Simulation summary

Compound; Space group; Case; Functional; Remark; E_vac − E_CBM [eV]; experimental value
Pb3SeTe2; P-3m1; (10-10) face, 3.9 Å thick; HSE06@PBE; -; 3.94; -
wurtzite aluminum nitride; P63mc; (10-10) face, 10.8 Å thick; DFT-PBE; -; 3.01; AlN (P63mc): electron affinity 1.9 eV
Ti2CO2; I-4m2; (100) face, 9.8 Å thick; hybrid DFT (HSE06); -; 3.81; -
ordered Ga0.5Al0.5As0.75Sb0.25; R3m; (11-20) face, 6.1 Å thick; DFT-PBEsol; -; 4.98; -
ordered AlP0.5As0.25Sb0.25; R3m; (11-20) face, 10.1 Å thick; PBEsol+D3(BJ); -; 4.54; -
ZnCo3Br8; -; 2D form; DFT (r2SCAN); -; 5.25; -
vacancy-ordered double perovskite cesium zirconium iodide; -; (111) face, 20.0 Å thick; SCAN; -; 3.69; -
BiSbSe2Te; -; 2D form; PBE0@PBE; -; 4.39; -
ordered Sc0.5In0.5N; P3m1; (11-20) face, 7.1 Å thick; PW91; -; 3.28; -
ordered Hf0.5Ti0.5O2; P21/m; (010) face, 5.8 Å thick; HSEsol; -; 2.99; -
Sn3Se2Te; P-3m1; (11-20) surface, 8.7 Å film; DFT (r2SCAN); -; 3.77; -
ordered W0.5Mo0.5Se2; Pmma; 2D form, 1 monolayer; DFT (LDA); -; 3.97; -
MoW2S6; Cm; 2D form, 1 monolayer; DFT (LDA); -; 4.37; -
ScCl3 (scandium chloride); -; 2D form; DFT-PBEsol; -; 4.34; -
ZrO2; P42/nmc; (100) surface, 5.4 Å film; DFT (LDA); -; 2.54; ZrO2 (phase not stated): electron affinity 2.4 eV
Ge3SSeTe; Cm; (010) face, 4.0 Å thick; DFT-PBE; -; 3.93; -
ordered W0.5Mo0.5S2; Pmma; 2D form, 3-layer; PBE+D3(BJ); -; 4.26; -
HfSnO4; Cmmm; (100) face, 13.6 Å thick; DFT (r2SCAN); -; 5.73; -
YTaO4 (yttrium tantalate); P21; (100) face, 15.5 Å thick; DFT-PBE; -; 3.71; -
corundum-type gallium oxide; -; (0001) face, 6.8 Å thick; revTPSS; -; 4.13; Ga2O3 (C2/m): electron affinity 4 eV (approximate)
Sn2GeSeTe2; P3m1; (11-20) surface, 6.4 Å film; DFT-PBEsol; -; 4.22; -
ordered Mg0.5Zn0.5O; R-3m; (10-10) face, 5.3 Å thick; HSE06@PBE; -; 3.58; -
NaBaP; P-62m; (10-10) face, 6.8 Å thick; DFT (r2SCAN); -; 1.78; -
zinc-blende copper(I) chloride; F-43m; (110) face, 16.8 Å thick; DFT-PBEsol; doubtful: the cells may differ in a second way, such as a distortion that only some of them made, so their differences needn't come from the stated change; 4.04; -